Q: What does r2SCAN+rVV10 and r2SCAN give for Cd<sub>5</sub>Te<sub>4</sub>Se [P3m1, trigonal]?
A: The elastic constant (C11) is 62.4 GPa, the elastic constant (C12) is 37.5 GPa, the elastic constant (C13) is 31.2 GPa, the elastic constant (C33) is 73.4 GPa, the elastic constant (C44) is 11.0 GPa and the elastic constant (C14) is -0.4 GPa.

Task: estimate the r2SCAN+U and HSE06 result for LiV2O5 [Pmn21].
Answer: elastic constant (C44) 20.9 GPa, elastic constant (C55) 43.9 GPa and elastic constant (C66) 20.7 GPa